Formula & Symmetry & Method & Result \\
\hline
Ba$_2$SeS$_2$ & C2/m & DFT-PBEsol & average distance between each Se atom and its closest neighbour 2.568 Å; average distance between each S atom and its closest neighbour 2.568 Å \\
CaWSeO3 & P1 & DFT-PBEsol & average distance between each Se atom and its closest neighbour 2.414 Å \\
AgHgPSe$_4$ & Pc & DFT-r2SCAN & average distance between each Se atom and its closest neighbour 2.230 Å \\
Cs4H4S2TeSe & Cm & DFT-HSE06 & average distance between each Se atom and its closest neighbour 1.469 Å; average distance between each Te atom and its closest neighbour 1.662 Å \\
Si$_2$Sb$_2$Te$_3$Se$_3$ & P1 & r2SCAN+D3(BJ) & average distance between each Se atom and its closest neighbour 2.281 Å \\
NaAlP$_2$Se$_6$ & C2 & HSE06+D3 & average distance between each Se atom and its closest neighbour 2.199 Å \\
MgAg$_2$SiSe$_2$S$_2$ & Pc & DFT-PBEsol & average distance between each Se atom and its closest neighbour 2.288 Å; average distance between each S atom and its closest neighbour 2.144 Å \\